r²SCAN+rVV10 run on KLiS (space group #129), (100) facet, 12.8 Å thick finished: E_vac − E_CBM = 1.31 eV
LDA run on CaMgSb (space group #139), (100) facet, 4.4 Å thick (remark: doubtful: it includes the strain energy of another functional's geometry) finished: γ_surf = 0.91 J/m²